DFT results

VASP (PBE) gives TiN on 2.3 nm HfO2 and 0.5 nm SiO2, oxygen plane with 3 C a gate threshold voltage of 0.277 V, a channel carrier density ns of 7.00 10¹²/cm² and an effective work function of the gate electrode (Φm,eff) of 4.48 eV. Our DFT code (PBE) gives the TiC-gated stack (high-k: 1.8 nm HfO2, IL: 0.7 nm SiO2) with 2 C in the O plane a gate threshold voltage of 0.126 V, an effective work function of the gate electrode (Φm,eff) of 4.33 eV and a work of separation of 7.20 J m⁻². Our DFT code (PBE) predicts that ZrN/1.8 nm HfO2/0.7 nm SiO2 (cap plane: 1 Zr, O-plane vacancies: 3, contact-plane vacancies: 4, 2nd plane: 2 C) has a gate threshold voltage of 0.279 V, a log10 of the gate leakage current density of -3.80 A/cm², an effective work function of the gate electrode (Φm,eff) of 4.48 eV and a work of separation of 8.69 J m⁻². VASP (PBE) gives the WC gate on 1.8 nm of HfO2 over 0.5 nm of interfacial SiO2 (2 Y in the atomic plane of the cap) a gate threshold voltage of 0.941 V, a log10 of the gate leakage current density of -9.03 A/cm², a channel carrier density ns of 0.000114 10¹²/cm² and an effective work function of the gate electrode (Φm,eff) of 5.14 eV. Our DFT code (r²SCAN) gives a gate stack of MoC, 1.8 nm of HfO2 and 0.4 nm of interfacial SiO2 with 2 aluminum atom(s) incorporated in the cap plane and 2 nitrogen atom(s) in the oxygen plane a gate threshold voltage of 0.195 V, a channel carrier density ns of 10.5 10¹²/cm² and an effective work function of the gate electrode (Φm,eff) of 4.39 eV. VASP (PBE) gives the HKMG stack (TaC gate, 2.5 nm HfO2 HK, 0.5 nm SiO2 IL, contact plane containing 4 Mo, O plane containing 3 N) a gate threshold voltage of 0.148 V, a log10 of the gate leakage current density of -5.16 A/cm² and an effective work function of the gate electrode (Φm,eff) of 4.35 eV. Our DFT code (PBE) predicts that the SiO2(0.7 nm)/HfO2(2.1 nm)/VN structure having 1 Al and 2 Zr in its capping plane, 3 atom(s) missing from its oxygen plane and 4 missing from its contact plane has a gate threshold voltage of 0.348 V, a log10 of the gate leakage current density of -5.52 A/cm², a channel carrier density ns of 4.94 10¹²/cm², an effective work function of the gate electrode (Φm,eff) of 4.56 eV and a work of separation of 7.77 J m⁻². Our DFT code (PBE) gives NbC on 2.4 nm HfO2 and 0.7 nm SiO2, cap plane with 1 Al, oxygen plane with 3 vacant, contact plane with 4 vacant, second plane with 2 N a gate threshold voltage of 0.468 V, a log10 of the gate leakage current density of -7.60 A/cm², a channel carrier density ns of 2.95 10¹²/cm², an effective work function of the gate electrode (Φm,eff) of 4.68 eV and a work of separation of 8.17 J m⁻².